According to r2SCAN on HSE06 geometries, the cobalt–indium complex (Co<sub>i</sub>–In<sub>Si</sub>) in diamond cubic Si in Fd-3m (charge 0, spin 1, about C3v symmetry, nucleus: Si with 4 Si at 2.35 to 2.36 Å, 4.52 Å from the atom with the most spin, mean of 3 alike) has a net spin on the atom (in its Voronoi cell) of 0.007 electrons. At the HSE06 hybrid DFT level, zirconium-site nickel (NiZr) in monoclinic ZrO<sub>2</sub> in P2<sub>1</sub>/c (charge 0, spin 1, about C1 symmetry, nucleus: Zr with 7 O at 2.05 to 2.28 Å, 3.87 Å from the atom with the most spin) (remark: a lower, rearranged state exists) shows a net spin on the atom (in its Voronoi cell) of -0.011 electrons, a net s spin on the atom (in its PAW sphere) of -0.002 electrons, a net p spin on the atom (in its PAW sphere) of -0.001 electrons and a net d spin on the atom (in its PAW sphere) of -0.008 electrons. According to PBEsol on HSE06 geometries, the vacancy–fluorine complex (VLa–FO) in hexagonal La<sub>2</sub>O<sub>3</sub> in P-3m1 (charge -3, spin 1/2, on the O site with 4 La at a mean 2.39 Å, about Cs symmetry, nucleus: La with 7 O at 2.35 to 2.80 Å, 3.76 Å from the atom with the most spin, mean of 2 alike) has a net spin on the atom (in its Voronoi cell) of 0.064 electrons. According to DD-PBE0 on HSE06 geometries, a phosphorus antisite on the gallium site (PGa) in 3C-GaP (charge +1, spin 1/2, about C3v symmetry, nucleus: P with 3 Ga at 2.34 to 2.35 Å and 1 P at 2.57 Å, with the most spin) has a net spin on the atom (in its Voronoi cell) of 0.364 electrons. At the HSE06 hybrid DFT level, the tin–lanthanum complex (SnHf–LaHf) in baddeleyite-type HfO<sub>2</sub> (charge 0, spin 1/2, about C1 symmetry, nucleus: La with 7 O at 2.23 to 2.48 Å, part of the defect, 4.45 Å from the atom with the most spin) shows a net spin on the atom (in its Voronoi cell) of 0.014 electrons, a net s spin on the atom (in its PAW sphere) of 0.002 electrons, a net p spin on the atom (in its PAW sphere) of 0.009 electrons, a net d spin on the atom (in its PAW sphere) of 0.002 electrons and a net f spin on the atom (in its PAW sphere) of 0.002 electrons. At the DD-PBE0 on HSE06 geometries level, Ag on Ti's site in rutile TiO2 in P42/mnm (charge 0, spin 1/2, about D2h symmetry, nucleus: Ti with 6 O at 1.92 to 2.02 Å, 2.97 Å from the atom with the most spin, mean of 2 alike) (remark: this charge is never the stable one) shows a net spin on the atom (in its Voronoi cell) of 0.010 electrons. At the PBEsol on HSE06 geometries level, yttrium-site zinc (ZnY) in C-type Y<sub>2</sub>O<sub>3</sub> (charge 0, spin 1/2, on the Y site with 6 O at a mean 2.28 Å, about C1 symmetry, nucleus: Y with 6 O at 2.22 to 2.33 Å, 2.33 Å from the atom with the most spin) (remark: a lower, rearranged state exists) shows a net spin on the atom (in its Voronoi cell) of -0.007 electrons. At the r2SCAN on HSE06 geometries level, silicon-site rhenium (ReSi) in 4H-SiC (4H polytype, charge +1, spin 1, on the quasi-cubic site of Si, about C3v symmetry, nucleus: C with 3 Si at 1.89 to 1.91 Å and 1 Re at 1.97 Å, 1.97 Å from the atom with the most spin, mean of 3 alike) shows a net spin on the atom (in its Voronoi cell) of 0.050 electrons. At the DD-PBE0 on HSE06 geometries level, Ni on Si's site in zinc-blende SiGe in F-43m (an ordered alloy, charge -1, spin 1/2, about Cs symmetry, nucleus: Ni with 4 Ge at 2.29 to 2.35 Å, part of the defect and with the most spin) (remark: not the lowest state that a search found; not HSE06's ground state) shows a net spin on the atom (in its Voronoi cell) of 0.478 electrons. At the r2SCAN on HSE06 geometries level, Al on C's site next to O on C's site in C in Fd-3m (charge 0, spin 1/2, about Cs symmetry, nucleus: C with 4 C at 1.53 to 1.55 Å, 2.32 Å from the atom with the most spin, mean of 2 alike) shows a net spin on the atom (in its Voronoi cell) of 0.042 electrons. At the PBEsol on HSE06 geometries level, aluminum-site palladium (PdAl) in sapphire (Al<sub>2</sub>O<sub>3</sub>) (charge -2, spin 1/2, about C1 symmetry, nucleus: Pd with 6 O at 2.07 to 2.43 Å, part of the defect and with the most spin) shows a net spin on the atom (in its Voronoi cell) of 0.718 electrons. According to PBEsol on HSE06 geometries, the nitrogen–gallium complex (NO–GaHf) in ordered Hf<sub>0.5</sub>Zr<sub>0.5</sub>O<sub>2</sub> in Pc (polar orthorhombic phase, Hf and Zr in alternate (001) planes, charge +1, spin 1/2, on the O site with 2 Hf and 1 Zr at a mean 2.11 Å, about C1 symmetry, nucleus: Hf with 7 O at 2.08 to 2.30 Å, 3.07 Å from the atom with the most spin) has a net spin on the atom (in its Voronoi cell) of 0.010 electrons.